Calculated properties

When tellurium substituting for selenium (site 1 of 3) in La8As3Se5 (R-3m) (1 out of 10) is calculated with r2SCAN, the lattice constant a is 8.707 Å, the lattice constant c is 21.46 Å, the mean distance from the doped site to its 6 nearest neighbours is 3.185 Å and the change in volume per atom is 1.224 %.

When InCrBF6 (P1) is calculated with PBEsol, the lattice constant a is 4.809 Å, the density is 3.287 g/cm³, the mean distance to the nearest neighbour is 1.663 Å and the mean distance from In to its 2 nearest neighbours is 2.272 Å.

When tin substituting for antimony (site 3 of 5) in Ga4Al2AsSb5 (P3m1) (1 out of 20) is calculated with r2SCAN, the lattice constant a is 4.298 Å, the lattice constant c is 21.05 Å, the mean distance from the doped site to its 4 nearest neighbours is 2.631 Å and the change in volume per atom is 0.005 %.

When vanadium substituting for tin (site 2 of 2) in stannic sulfide (R-3m) (1 out of 12) is calculated with rVV10, the lattice constant a is 3.728 Å, the lattice constant c is 52.19 Å, the mean distance from the doped site to its 6 nearest neighbours is 2.453 Å and the change in volume per atom is -1.484 %.

We ran PBEsol on Na2CdSiSe4 (I-4) and found that its lattice constant a is 6.687 Å, its lattice constant c is 9.795 Å, its density is 3.809 g/cm³, its mean distance to the nearest neighbour is 2.482 Å and its shortest distance between two atoms is 2.280 Å.

When magnesium substituting for scandium (site 3 of 3) in Sc3InAl3N7 (Cm) (1 out of 9) is calculated with r2SCAN, the lattice constant a is 9.590 Å, the lattice constant b is 4.405 Å, the lattice constant c is 6.850 Å, the mean distance from the doped site to its 6 nearest neighbours is 2.241 Å and the change in volume per atom is -0.554 %.

We ran HSE06 on platinum substituting for tin in distrontium stannate (P4_2/ncm) (1 out of 4) and found that its lattice constant a is 5.726 Å, its lattice constant c is 12.45 Å, its mean distance from the doped site to its 6 nearest neighbours is 2.015 Å and its change in volume per atom is -1.673 %.

In experiments on CrGa4 (Im-3m), a = 5.64 Å (PtHg4 type). When CrGa4 (Im-3m) is calculated with r2SCAN, the lattice constant a is 5.600 Å.